DFT results

Calculations on H2O adsorbed on a full inhibitor layer of butanethiol (bound by BuSH → C4H9S* + ½ H2; 6.1 per nm²) on pristine W(110) (1.48 nm² supercell) with r2SCAN+rVV10 (remark: includes a rearrangement of the surface) yield a shortest distance from the molecule's O to the surface's W of 2.35 Å, a shortest distance from the molecule's H to the surface's S of 2.35 Å and a net Bader charge of the adsorbed molecule of -0.04 e.
Calculations on H2O adsorbed on a full inhibitor layer of ethanol (bound by EtOH + OH* → C2H5O* + H2O; 3.4 per nm²) on amorphous WO3 with 4.1 OH per nm² (a model of tungsten's native oxide) (1.46 nm² cell) with r2SCAN+rVV10 (remark: one patch of a glass that a learned potential made) yield a shortest distance from the molecule's O to the surface's W of 2.37 Å, a shortest distance from the molecule's H to the surface's O of 1.71 Å and a net Bader charge of the adsorbed molecule of 0.04 e.